Computed values

With vdW-DF, we obtain for a nanosheet of WSSe (parallel bilayer, Se-on-W stacking) an interlayer binding energy E_b of the two sheets of 0.300 J/m².
Calculations on a nanosheet of ordered In0.5Ga0.5Se0.5Te0.5 (bilayer, 180° twist, Se on top of In) with MACE-MPA-0+D3(BJ) (machine-learned potential) yield an interlayer binding energy E_b of the two sheets of 0.359 J/m².
With PBE+D3(BJ), we obtain for a sheet of InSbSe2Te (two layers, parallel, Te over Se) an interlayer binding energy E_b of the two sheets of 0.250 J/m².
Calculations on a nanosheet of molybdenum(IV) telluride (bilayer, 0° twist, Te at the hollow site) with DFT-LDA yield an interlayer binding energy E_b of the two sheets of 0.227 J/m².
With optB88-vdW, we obtain for a nanosheet of indium(II) sulfide (bilayer, 180° twist, S on top of In) an interlayer binding energy E_b of the two sheets of 0.329 J/m².
Calculations on a nanosheet of dibismuth tritelluride (bilayer, 180° twist, Te on top of Bi) with SevenNet-0+D3(BJ) (machine-learned potential) yield an interlayer binding energy E_b of the two sheets of 0.388 J/m².
With PBE+D3(BJ), we obtain for a nanosheet of cadmium difluoride (bilayer, 180° twist, F on top of Cd) an interlayer binding energy E_b of the two sheets of 0.300 J/m².
With PBE+D3(BJ), we obtain for a nanosheet of zirconium disulphide (two stacked monolayers, same orientation, sulfur above deeper-lying sulfur) an interlayer binding energy E_b of the two sheets of 0.389 J/m².
With SevenNet-l3i5+D3(BJ) (machine-learned potential), we obtain for a nanosheet of tungsten(IV) sulfide (2L, θ = 180°, S atop S) an interlayer binding energy E_b of the two sheets of 0.405 J/m².
With PBE+D3(BJ), we obtain for a nanosheet of SbGaSe2Te (parallel bilayer, Se-on-Te stacking) an interlayer binding energy E_b of the two sheets of 0.303 J/m².
Calculations on a nanosheet of cadmium dichloride (parallel bilayer, Cl-on-Cl stacking) with DFT-LDA yield an interlayer binding energy E_b of the two sheets of 0.053 J/m².
Calculations on a nanosheet of dibismuth triselenide (bilayer, 180° twist, Se on top of Bi) with PBE+D3 yield an interlayer binding energy E_b of the two sheets of 0.319 J/m².
With PET-MAD-S 1.6+D3(BJ) (machine-learned potential), we obtain for a nanosheet of ordered In0.5Ga0.5S0.5Se0.5 (bilayer, 0° twist, S at the hollow site) an interlayer binding energy E_b of the two sheets of 0.301 J/m².
Calculations on a nanosheet of stannic sulfide (2L, θ = 180°, S atop S) with PBE+D3(BJ) yield an interlayer binding energy E_b of the two sheets of 0.186 J/m².
Calculations on a nanosheet of indium(II) selenide (2L, θ = 180°, Se-over-hollow registry) with PET-MAD-S 1.6+D3(BJ) (machine-learned potential) yield an interlayer binding energy E_b of the two sheets of 0.287 J/m².
With r²SCAN+D3(BJ), we obtain for a nanosheet of Bi2SeTe2 (parallel bilayer, Te-on-Te stacking) an interlayer binding energy E_b of the two sheets of 0.316 J/m².
Calculations on a nanosheet of gallium monosulfide (bilayer, 0° twist, S at the hollow site) with PBE+D3(BJ) yield an interlayer binding energy E_b of the two sheets of 0.279 J/m².
With PBE+D3(BJ), we obtain for a nanosheet of InBiPBr (bilayer, 180° twist, Bi on top of In) an interlayer binding energy E_b of the two sheets of 0.456 J/m².
With PBE+D3(BJ), we obtain for a nanosheet of titanium disulphide (parallel bilayer, S-on-Ti stacking) an interlayer binding energy E_b of the two sheets of 0.420 J/m².
Calculations on a nanosheet of platinum(IV) selenide (two stacked monolayers, same orientation, selenium above deeper-lying selenium) with r²SCAN+rVV10 yield an interlayer binding energy E_b of the two sheets of 0.318 J/m².
Calculations on a nanosheet of ScSbSeTe2 (parallel bilayer, Se-on-Sc stacking) with PBE+D3(BJ) yield an interlayer binding energy E_b of the two sheets of 0.367 J/m².
Calculations on a nanosheet of platinic oxide (2L, θ = 180°, O atop O) with PBE+D3(BJ) yield an interlayer binding energy E_b of the two sheets of 0.264 J/m².
With MACE-MPA-0+D3(BJ) (machine-learned potential), we obtain for a nanosheet of stannic selenide (parallel bilayer, Se-on-Sn stacking) an interlayer binding energy E_b of the two sheets of 0.374 J/m².
Calculations on a nanosheet of ordered In0.5Ga0.5Se (bilayer, 180° twist, Se on top of In) with PBE+D3(BJ) yield an interlayer binding energy E_b of the two sheets of 0.291 J/m².